First-principles data

L12 Ni$_3$In, neutral N interstitial (N$_{i}$), 32 atoms per supercell; DFT-PBE; maximum change in position of a host atom 0.044 Å
α-cristobalite-like CO$_2$ (P4$_1$2$_1$2, no. 92), neutral C self-interstitial (C$_{i}$), 24 atoms per supercell; DFT-PBE; maximum change in position of a host atom 1.083 Å
Hg$_2$SeTe (R3m, no. 160), neutral Te self-interstitial (Te$_{i}$), 28 atoms per supercell; DFT-PBEsol; maximum change in position of a host atom 1.392 Å
α-ThSi2-type LaSi$_2$, neutral Si self-interstitial (Si$_{i}$), 30 atoms per supercell; DFT (r2SCAN); maximum change in position of a host atom 0.466 Å